crystal, system, functional, remark, nuclear quadrupole coupling constant C_Q of ¹⁷O [MHz]
reduced-density amorphous InGaZnO4 (ρ = 5.53 g cm⁻³), "O atom (bonded to 2 In, 1 Ga and 1 Zn at 1.89 to 2.23 Å), defect-free, quenched sample 2", HSE06 on r2SCAN geometries, "such values missed their lab check; a learned potential made the glass; the sign means little, as η is near 1", 2.42